Computed values

MnRh6Ga (Pmmm), In_Ga center, 1 in 4; mBEEF; density of states within about 0.4 eV of the Fermi level 0.917 states/eV per atom; net spin moment of the cell 0.001 μB; largest spin moment on one atom 3.603 μB